Simulation summary

We ran the study of doping limits (r2SCAN, against HSE06's band edges) on CdInPSe (space group R3m) and found that its EF − EV at the p-type doping limit is 0.53 eV and its n-type pinning energy below the CBM is -0.56 eV. We ran r2SCAN on TaBe8Sn3Si4As16 (space group I-4) (remark: the magnetic order is undecided) and found that its maximum on-site magnetic moment is 0.50 μ_B, its saturation magnetization is 0.02 T and its E(lowest non-FM order) − E(FM) is -1 meV per magnetic atom.